compound  space group  system  functional  lattice thermal conductivity along the most conductive direction at room temperature (BTE, r2SCAN) [W/mK]  isotope-pure κ$_{ph}$ at room temperature, averaged over directions (BTE, r2SCAN) [W/mK]  fractional four-phonon contribution to the inverse lifetime of heat-carrying phonons at room temperature from Boltzmann transport theory at the r2SCAN level [%]  phonon mean-free-path at a normalised accumulated thermal conductivity of 0.5 at room temperature (Peierls–Boltzmann equation, r²SCAN) [nm]  r2SCAN phonon thermal conductivity in the a direction at room temperature from Boltzmann transport theory [W/mK]  lattice thermal conductivity along the b axis at room temperature (BTE, r2SCAN) [W/mK]
TlCdAsSe$_3$  Pmn2$_1$  temperature: 300  r²SCAN+rVV10  0.44  0.42  15.5  19.1  0.44  0.37